- Y2O2IBr [C2/m, no. 12]: MACE-MPA-0+D3(BJ) (machine-learned potential) ΔEf -3.1 eV per atom
- CsAu3Se2 [P-3m1, no. 164], with the lattice vectors of CsAu3Te2: r2SCAN50 theoretical lowest direct bandgap 6.013 eV
- VAu3 [Pm-3m, no. 221]: r2SCAN net magnetization 0.9 Bohr magnetons per atom
- AgAuSn2 [P4/mmm]: PET-OMat-S (machine-learned potential) ΔEf 0.0 eV per atom
- Mo2PtNi [Pmmm, no. 47]: PBEsol transverse acoustic velocity vT in polycrystalline form 2.958 km s⁻¹, Debye temperature from elastic constants 410.1 K
- Cu3Au-type MnPt3: PBEsol lowest zone-centre optic mode frequency (negative when imaginary) 125.0 1/cm
- sodium hexafluorohafnate (Na2HfF6) [P-31m, no. 162]: PBEsol static dielectric constant ε0 6
- HgCd3S3Se [R3m, no. 160]: r2SCAN V/N 26 Å³ per atom